Computed values

Ta₂TiEr₂Si₄ (Pnma, #62); DFT-r2SCAN; formation energy -0.8 eV per atom
RbRhGe (P4/nmm); DFT-r2SCAN; volume 33 A^3/atom
Sn₄Ga₅Lu₁₅ (Cmcm, #63); DFT-r2SCAN; G 54 GPa; elastic modulus 128 GPa
SnGeSbTe (R3̄m, #166), (0001)-oriented surface; r²SCAN+rVV10; surface formation energy 0.2 J/m2
Ta₁₂TlS₈ (C2, #5); DFT-r2SCAN; bulk modulus K 54 GPa
Nb5Ge3B (P63/mcm), (11-22) surface; DFT-r2SCAN; surface formation energy 2.1 J/m2
Hf₃SiO₈ (I4̄2m, #121), (103)-oriented surface; DFT-r2SCAN; surface formation energy 1.6 J/m2
Ga₂Pt₅Er (I4/mmm, #139); DFT-r2SCAN; volume 16 A^3/atom
MoNa₂Te₄O₁₂ (C2/c, #15); DFT-r2SCAN; bulk modulus K 36 GPa
Pb₂₁CoV₇O₅₆P₆ (R3, #146); DFT-HSE06; calculated bandgap energy 2.8 eV
CaZn2MnN16H32Cl8 (P2/m); r²SCAN+rVV10; calculated bandgap energy 3.2 eV
ScHfTaO6 (Pbcn); DFT-HSE06; calculated bandgap energy 5.7 eV